[HISS] SiO2 on Si0.75Ge0.25(110) strained to Si, Si dangling bond (backed by three Si, a centre of the Pb family) near the interface, 0.7 Å into the Si0.75Ge0.25 from interface 2, total charge +1, reaction: Si-H → bare Si + H in a nearby bond (remark: one path at one site in one model; may include a change elsewhere in the stack; the same calculation in HSE06 missed its lab check): energy of the transition state relative to the neutral passivated site alone and a hole at the valence edge of Si0.75Ge0.25 = 2.63 eV, energy of the final state relative to the neutral passivated site alone and a hole at the valence edge of Si0.75Ge0.25 = 1.79 eV